Simulation summary

compound	space group	system	functional	remark	formation energy [eV/atom]
Zr₄Fe₄Si₅P₂	I4/mmm, No. 139	-	GGA-PBE	-	-0.78
Cd4ZnSe5	Imm2	-	DFT-LDA	doubtful: it includes the strain energy of another functional's geometry	-0.52
ZrSnS₂Se₂	-	free-standing 2D crystal	r²SCAN	doubtful: it includes the strain energy of another functional's geometry	-0.98
Hf₄AuCuAl₆	C2/m, No. 12	-	GGA-PBE	doubtful: it includes the strain energy of another functional's geometry	-0.48